Computed values

KTlPuCl6 in Cc, #9 by r2SCAN+U -> volume 30.2 Å³ per atom
NiAu2Zn2 in C2/m, #12 by r2SCAN -> elastic constant (C11) 159 GPa, elastic constant (C12) 128 GPa, elastic constant (C13) 133 GPa, elastic constant (C22) 174 GPa, elastic constant (C23) 154 GPa, elastic constant (C33) 169 GPa
Rh3Ir in P4/mmm, #123 by r2SCAN -> mean Bader charge (Rh) 0.03 e, mean Bader charge (Ir) -0.09 e
NpPN in Cmcm, #63 by r2SCAN -> magnetic moment 0.00 μB per atom